We ran rev-vdW-DF2 on a 5-layer stack of BN in Ab Bc Ca Ac Cb stacking (sites lettered from the bottom, anions in capitals) (remark: not checked against measurements; this method probably binds layers somewhat too strongly) and found that its layer-layer binding energy per vdW interface is 21.26 meV Å⁻².